[r2SCAN+rVV10 shifted to the HSE06 gap] tetragonal SrCaSb [#139]: refractive index at 589 nm (across c) = 2.95, refractive index at 589 nm (along c) = 2.06